1. Hg2CeSr (P4/mmm): PBEsol density 9.339 g/cm³, mean distance to the nearest neighbour 3.313 Å, mean distance from Ce to its 8 nearest neighbours 3.313 Å, mean distance from Sr to its 8 nearest neighbours 3.313 Å